At the r2SCAN level, Mg3Ta2O8 (R-3m) shows a lowest zone-centre optic mode frequency (negative when imaginary) of 108.8 cm^-1, an average electronic part of the relative permittivity of 3.270, a long-wavelength index of refraction (isotropic average) of 1.808 and an optical birefringence (extraordinary minus ordinary) of 0.027.
At the HSE06 level, CdZnIn4O8 (R3m) (+1.6% biaxial strain in the (0001) plane, other dimensions held) shows a lowest zone-centre optic mode frequency (negative when imaginary) of 75.55 cm^-1.